DFT results

DFT (r2SCAN) gives Ni2Ir in P-3m1 a magnitude of the Ir quadrupole coupling constant of 154 MHz and a highest Ir NQR frequency of 76.9 MHz.

r2SCAN+rVV10 predicts that AuRbTe₃Zr in #11 has a magnitude of the Au quadrupole coupling constant of 66.5 MHz and a highest Au NQR frequency of 34.7 MHz.

DFT (r2SCAN) gives AuLa₂Pd₄Sb₃ in #115 a magnitude of the Au quadrupole coupling constant of 211 MHz and a highest Au NQR frequency of 106 MHz.

r2SCAN+U gives AuCoNa₄O₅ in #63 a magnitude of the Au quadrupole coupling constant of 272 MHz and a highest Au NQR frequency of 142 MHz.

DFT (r2SCAN) gives Au₂CuZn₃ in #65 a magnitude of the Au quadrupole coupling constant of 102 MHz and a highest Au NQR frequency of 51.2 MHz.

r2SCAN+rVV10 gives Au₂Cs₃H₆K in #164 a magnitude of the Au quadrupole coupling constant of 1292 MHz and a highest Au NQR frequency of 646 MHz.

DFT (r2SCAN) gives AlIr₂Mg in #123 a magnitude of the Ir quadrupole coupling constant of 13.1 MHz and a highest Ir NQR frequency of 6.65 MHz.

DFT (r2SCAN) gives Ba₂HgO₃ in #166 a magnitude of the Hg quadrupole coupling constant of 728 MHz and a highest Hg NQR frequency of 364 MHz.

DFT (r2SCAN) gives AuMgZn₂ in #119 a magnitude of the Au quadrupole coupling constant of 62.6 MHz and a highest Au NQR frequency of 31.3 MHz.

DFT (r2SCAN) gives IrO₁₂Sr₄Ti₃ in #83 a magnitude of the Ir quadrupole coupling constant of 599 MHz and a highest Ir NQR frequency of 300 MHz.

DFT (r2SCAN) predicts that InIr₂Sr₂ in #15 has a magnitude of the Ir quadrupole coupling constant of 233 MHz and a highest Ir NQR frequency of 122 MHz.

r2SCAN+rVV10 gives Cs₂HgO₂ in #139 a magnitude of the Hg quadrupole coupling constant of 766 MHz and a highest Hg NQR frequency of 383 MHz.

DFT (r2SCAN) gives Ba₂Ga₂Sr₃ in #12 a magnitude of the Ga quadrupole coupling constant of 26.6 MHz and a highest Ga NQR frequency of 13.6 MHz.

DFT (r2SCAN) predicts that Au₂HgK₆O in #12 has a magnitude of the Hg quadrupole coupling constant of 196 MHz and a highest Hg NQR frequency of 100 MHz.

DFT (r2SCAN) predicts that IrNiTiZn in #119 has a magnitude of the Ni quadrupole coupling constant of 0.491 MHz, a highest Ni NQR frequency of 0.246 MHz, an electric field gradient (EFG) Vzz at iridium nuclei of 5.39 ×10²¹ V/m², an EFG asymmetry parameter η at the Ir site of 0.00, a magnitude of the Ir quadrupole coupling constant of 106 MHz and a highest Ir NQR frequency of 53.2 MHz.

DFT (r2SCAN) gives Au₂Mg₂Sb in #127 a magnitude of the Au quadrupole coupling constant of 144 MHz and a highest Au NQR frequency of 72.6 MHz.

DFT (r2SCAN) predicts that Fe3RhIr3 in P63/m has a magnitude of the Ir quadrupole coupling constant of 37.8 MHz and a highest Ir NQR frequency of 19.7 MHz.

DFT (r2SCAN) predicts that AuMoPd₂ in #123 has a magnitude of the Pd quadrupole coupling constant of 5.83 MHz, a highest Pd NQR frequency of 1.75 MHz, an electric field gradient (EFG) Vzz at gold nuclei of 10.6 ×10²¹ V/m², an EFG asymmetry parameter η at the Au site of 0.00, a magnitude of the Au quadrupole coupling constant of 140 MHz and a highest Au NQR frequency of 70.0 MHz.

DFT (r2SCAN) predicts that Al₅BaCuIr in #44 has a magnitude of the Ir quadrupole coupling constant of 79.3 MHz and a highest Ir NQR frequency of 41.0 MHz.

DFT (r2SCAN) gives IrMg₂Si₂ in #127 a magnitude of the Ir quadrupole coupling constant of 796 MHz and a highest Ir NQR frequency of 398 MHz.

DFT (r2SCAN) gives TaAuAl in I4mm a magnitude of the Au quadrupole coupling constant of 88.9 MHz and a highest Au NQR frequency of 44.4 MHz.

DFT (r2SCAN) predicts that AuSrZn in #187 has a magnitude of the Au quadrupole coupling constant of 339 MHz and a highest Au NQR frequency of 169 MHz.

DFT (r2SCAN) predicts that Au₂LaZn in #62 has a magnitude of the Au quadrupole coupling constant of 272 MHz and a highest Au NQR frequency of 137 MHz.

DFT (r2SCAN) predicts that AuBaGeSn₂ in #107 has a magnitude of the Au quadrupole coupling constant of 75.4 MHz and a highest Au NQR frequency of 37.7 MHz.

DFT (r2SCAN) gives HfMgPt in #62 a magnitude of the Hf quadrupole coupling constant of 537 MHz, a highest Hf NQR frequency of 115 MHz, an electric field gradient (EFG) Vzz at platinum nuclei of 15.2 ×10²¹ V/m² and an EFG asymmetry parameter η at the Pt site of 0.63.

DFT (r2SCAN) gives F₆HgNa₂ in #58 a magnitude of the Hg quadrupole coupling constant of 48.6 MHz and a highest Hg NQR frequency of 28.0 MHz.

DFT (r2SCAN) gives Al₂AuBaSn in #107 a magnitude of the Au quadrupole coupling constant of 80.2 MHz and a highest Au NQR frequency of 40.1 MHz.

DFT (r2SCAN) predicts that AuGa₂IrSr in #129 has a magnitude of the Ir quadrupole coupling constant of 137 MHz, a highest Ir NQR frequency of 68.4 MHz, an electric field gradient (EFG) Vzz at gold nuclei of 15.7 ×10²¹ V/m², an EFG asymmetry parameter η at the Au site of 0.00, a magnitude of the Au quadrupole coupling constant of 208 MHz and a highest Au NQR frequency of 104 MHz.

DFT (r2SCAN) predicts that Au₂Ba₂Zn₃ in #12 has a magnitude of the Au quadrupole coupling constant of 320 MHz and a highest Au NQR frequency of 162 MHz.

DFT (r2SCAN) gives Rb2Au2Pb in C2/c a magnitude of the Au quadrupole coupling constant of 334 MHz and a highest Au NQR frequency of 175 MHz.

DFT (r2SCAN) predicts that AuCIrSc₂ in #123 has a magnitude of the Ir quadrupole coupling constant of 1254 MHz, a highest Ir NQR frequency of 627 MHz, an electric field gradient (EFG) Vzz at gold nuclei of -4.75 ×10²¹ V/m², an EFG asymmetry parameter η at the Au site of 0.00, a magnitude of the Au quadrupole coupling constant of 62.8 MHz and a highest Au NQR frequency of 31.4 MHz.

r2SCAN+rVV10 gives Cl₆HfHg₃Se₂ in #164 a magnitude of the Hf quadrupole coupling constant of 177 MHz and a highest Hf NQR frequency of 37.8 MHz.